GaO (space group #84) (temperature: 300) was studied in Boltzmann equation in PET-MAD, on a structure that the potential relaxed and DFT didn't, where its share of the lattice thermal conductivity that is tunnelling between modes at 300 K by the Boltzmann equation in a learned potential equals 1.00 %, its share of the heat-carrying phonons' scattering that is by four-phonon collisions at 300 K by the Boltzmann equation in a learned potential equals 9.0 %, its free path beyond which half of the heat is carried at 300 K by the Boltzmann equation in a learned potential equals 71.8 nm, its lattice thermal conductivity along a at 300 K by the Boltzmann equation in a learned potential equals 13.05 W/(m K), its lattice thermal conductivity along b at 300 K by the Boltzmann equation in a learned potential equals 13.05 W/(m K) and its lattice thermal conductivity along c at 300 K by the Boltzmann equation in a learned potential equals 36.48 W/(m K).